r2SCAN+D3(BJ) run on monoclinic Al2P2SeS5 in Cm finished: highest Γ-point phonon frequency of the simulation cell = 518.3 1/cm, enthalpy of mixing ΔH_mix from the C2/m end members AlPSe3 and AlPS3 = 16.62 meV/atom
SevenNet-0 (machine-learned potential) run on monoclinic AgBiO3 in C2/m finished: highest Γ-point phonon frequency of the simulation cell = 482.9 1/cm
HSE06 run on triclinic Co4As2P2SeS3 in P1 finished: highest Γ-point phonon frequency of the simulation cell = 468.1 1/cm, enthalpy of mixing ΔH_mix from the R3 end members Co4P4SeS3 and Co4As4SeS3 = 3.950 meV/atom
LDA run on BeO in F-43m finished: highest Γ-point phonon frequency of the simulation cell = 934.5 1/cm
r2SCAN run on triclinic V2O5 in P-1, at 3 GPa finished: highest Γ-point phonon frequency of the simulation cell = 1025 1/cm
PBEsol run on orthorhombic Hf3VSi2 in Cmmm finished: highest Γ-point phonon frequency of the simulation cell = 366.7 1/cm
HSE12 run on orthorhombic AlSbO4 in Cmmm finished: highest Γ-point phonon frequency of the simulation cell = 842.3 1/cm
HSE06 run on LiCuInGaTe4 in I-4 finished: highest Γ-point phonon frequency of the simulation cell = 353.6 1/cm, enthalpy of mixing ΔH_mix from the I-4 end members Cu2InGaTe4 and Li2InGaTe4 = 8.025 meV/atom
PET-OMat-S (machine-learned potential) run on Ta3VCo2 in Fmm2 finished: highest Γ-point phonon frequency of the simulation cell = 323.8 1/cm
HSE06 run on BaPb3Sb2O in I4mm finished: highest Γ-point phonon frequency of the simulation cell = 273.0 1/cm
PBEsol run on K2LiScI3Br3 in Cm finished: highest Γ-point phonon frequency of the simulation cell = 255.3 1/cm, enthalpy of mixing ΔH_mix from the I4/m end members K2LiScBr6 and K2LiScI6 = 1.311 meV/atom
SevenNet-0 (machine-learned potential) run on orthorhombic NbVAl in Imma (remark: doubtful: it relaxed to a cell whose proportions differ from the given one's by over 8%) finished: highest Γ-point phonon frequency of the simulation cell = 394.0 1/cm
r2SCAN run on tetragonal YBiV2O8 in I-4m2 finished: highest Γ-point phonon frequency of the simulation cell = 894.2 1/cm, enthalpy of mixing ΔH_mix from the I41/amd end members YVO4 and BiVO4 = 4.875 meV/atom
HSE06 run on monoclinic BeZnTeSe in Cc finished: highest Γ-point phonon frequency of the simulation cell = 495.4 1/cm, enthalpy of mixing ΔH_mix from the I-42d end members BeZnTe2 and BeZnSe2 = 19.47 meV/atom
PBEsol run on orthorhombic ordered Na0.5Li0.5Cl in Amm2 finished: highest Γ-point phonon frequency of the simulation cell = 285.9 1/cm
r2SCAN run on monoclinic Tl3In2Cl2Br3 in Cm finished: highest Γ-point phonon frequency of the simulation cell = 124.3 1/cm
EAM (force field) run on Ti2CuAl2 in I4mm finished: highest Γ-point phonon frequency of the simulation cell = 292.5 1/cm
rigid-ion Morse (force field) run on MgNiO2 in Pmmm, -4.5% uniaxial strain along [001], other dimensions held finished: highest Γ-point phonon frequency of the simulation cell = 762.6 1/cm, elastic strain energy = 23.43 meV/atom, uniaxial normal stress (compression negative) = -19.84 GPa
r2SCAN run on orthorhombic IrW3O8 in Immm (remark: doubtful: the cells may differ in a second way, such as a distortion that only some of them made, so their differences needn't come from the stated change) finished: highest Γ-point phonon frequency of the simulation cell = 900.0 1/cm
HSE06 run on MgCdZn2S4 in I-42m finished: highest Γ-point phonon frequency of the simulation cell = 366.1 1/cm
PET-OMat-S (machine-learned potential) run on rhombohedral FeCN2 in R-3m, on the lattice of MnCN2 finished: highest Γ-point phonon frequency of the simulation cell = 1997 1/cm
PBEsol run on orthorhombic ZrSnO4 in Cmmm finished: highest Γ-point phonon frequency of the simulation cell = 744.0 1/cm
PBEsol run on FrIn2Cl3 in I4/mmm finished: highest Γ-point phonon frequency of the simulation cell = 156.3 1/cm
r2SCAN+D4 run on tetragonal Cu2InGaSe4 in I-4 finished: highest Γ-point phonon frequency of the simulation cell = 312.2 1/cm, enthalpy of mixing ΔH_mix from the I-42m end members CuInSe2 and CuGaSe2 = -4.915 meV/atom
MACE-MPA-0 (machine-learned potential) run on tetragonal Ru3ZnGe2 in P4/mmm finished: highest Γ-point phonon frequency of the simulation cell = 230.9 1/cm
HSE06 run on rhombohedral Rb2K2BeAsP in R3m finished: highest Γ-point phonon frequency of the simulation cell = 834.0 1/cm, enthalpy of mixing ΔH_mix from the R-3m end members Rb2K2BeAs2 and Rb2K2BeP2 = 0.425 meV/atom
PBEsol run on monoclinic NaO in C2/m finished: highest Γ-point phonon frequency of the simulation cell = 849.9 1/cm
HSE06 run on tetragonal Ga2CO in P-4m2 finished: highest Γ-point phonon frequency of the simulation cell = 772.5 1/cm
r2SCAN run on Ag2HgSnS2TeSe in P1 finished: highest Γ-point phonon frequency of the simulation cell = 322.9 1/cm, enthalpy of mixing ΔH_mix from the C2 end members Ag2HgSnS2Se2 and Ag2HgSnS2Te2 = 2.142 meV/atom
PET-MAD-S 1.6 (machine-learned potential) run on orthorhombic LaLu3Se4F4 in Imm2 finished: highest Γ-point phonon frequency of the simulation cell = 472.5 1/cm
r2SCAN run on orthorhombic ZrTi2GeO8 in Pmmm finished: highest Γ-point phonon frequency of the simulation cell = 860.6 1/cm
r2SCAN run on La4S4TeSe in C2/m finished: highest Γ-point phonon frequency of the simulation cell = 289.4 1/cm